* Tl2InNpBr8 in P2/m, No. 10: r²SCAN+U mean atomic volume 37.4 Å3/atom
* LiAgNpO5 in C2/c, No. 15: r2SCAN mean atomic volume 13.8 Å3/atom
* Ba3Co(CN)3 in P6_3/m, No. 176: r2SCAN mean atomic volume 20.6 Å3/atom
* Y2Ni4ZnGe3 in P-4m2: r2SCAN mean atomic volume 15.7 Å3/atom
* C14H12CuN4O4 in P21/c: r²SCAN+rVV10 mean atomic volume 9.5 Å3/atom
* MgPdAs in P4/nmm, No. 129: r2SCAN mean atomic volume 17.7 Å3/atom
* LaBr2F in R3m, No. 160: r²SCAN+rVV10 mean atomic volume 26.8 Å3/atom
* La2Ir5Ga4 in Fmmm: r2SCAN mean atomic volume 18.8 Å3/atom